Computed values

[DFT (PBEsol)] Pt7Cu in Fm-3m, Al-on-Cu substitution, substituted fraction x = 1/4: electronic density of states near the Fermi level (within about 0.4 eV) = 1.063 states/eV per atom
[hybrid DFT (HSE06)] Hf3Al2 in P42/mnm, (100) surface, 7.5 Å film (remark: doubtful: it includes the strain energy of another functional's geometry): surface energy σ = 2.13 J/m^2
[DFT (PBEsol)] ZnVAlO4 in Imma: electronic density of states near the Fermi level (within about 0.4 eV) = 0.344 states/eV per atom, DOS spin polarization near EF = 98.15 %, maximum site-projected spin moment = 1.570 Bohr magnetons
[vdW-DF2] Ru2CoCuAl2 in P4/mmm: calculated band gap = 0.00 eV